First-principles data

With r2SCAN+U, we obtain for GaMoF6 (R-3) a density of 4.56 g/cc and a formation energy ΔEcp relative to the most competing phases of -5 meV per atom.
Calculations on BaSbSe2F (No. 2) with r2SCAN+rVV10 yield a density of 5.35 g/cc, a formation energy ΔEcp relative to the most competing phases of -14 meV per atom and a cohesive energy per atom of 4.20 eV per atom.